First-principles data

According to r²SCAN+rVV10, Ta(110) on Sc2O3(110) (bixbyite structure) (remark: this method failed a lab check: a work of adhesion's change between two substrates) has a work of separation of 1.83 J/m², a work of adhesion (at most twice the metal's surface energy) of 1.83 J/m² and a contact angle of 111 degrees.
According to r²SCAN+rVV10 with HSE06 band edges, a hexagonal Ho(101̄0)/cubic LaAlO₃(110) stack (remark: this method failed a lab check: a barrier's change between two metals on one substrate; 4f levels left out) has an electron barrier of 0.31 eV and a hole barrier of 4.55 eV.